Simulation summary

(H<sub>3</sub>O)LiSO<sub>4</sub> in Pna2<sub>1</sub>, V<sub>O</sub> defect, Wyckoff site 4a, (x, y, z) = (0.01, 0.3, 0.47), atomic chemical potentials minimizing the defect formation energy by r2SCAN with HSE06 band edges (remark: further charges may be stable) → defect formation energy E^f for a mid-gap Fermi level 1.94 eV